Calculated properties

Cs₂RbBiF₆ (Fm3̄m, #225) (-0.8% isotropic strain within the (001) plane) was studied in DFT-r2SCAN, where its density equals 4.809 g/cm³, its mean distance to the nearest neighbour equals 2.527 Å, its shortest distance from Cs to its first shell of neighbours equals 3.446 Å, its longest distance from Cs to its first shell of neighbours equals 3.464 Å and its strain normal to the (001) plane equals 0.258 %.